{"formula": "low-density a-InGaZnO4 model with ρ = 5.24 g·cm⁻³", "case": "O atom (neighbours Ga at 1.88 Å (which has 4 O), Zn at 1.92 Å (4 O), Ga at 1.94 Å (4 O), Ga at 2.34 Å (5 O); 2.44 Å from the defect) at an O vacancy holding two H (charge +1; as two H on metals; the missing O was bonded to 2 In and 2 Zn; nearest metals In at 2.0 Å, In at 2.2 Å, Zn at 2.2 Å, Zn at 2.3 Å and Ga at 3.4 Å)", "xc": "LAK on r2SCAN geometries", "remark": "a learned potential made the glass; this form is never the stable one in HSE06", "isotropic ¹⁷O hyperfine coupling [MHz]": -24.4, "principal ¹⁷O hyperfine value (smallest in size) [MHz]": -9.1, "principal ¹⁷O hyperfine value (middle in size) [MHz]": -9.6, "principal ¹⁷O hyperfine value (largest in size) [MHz]": -54.5}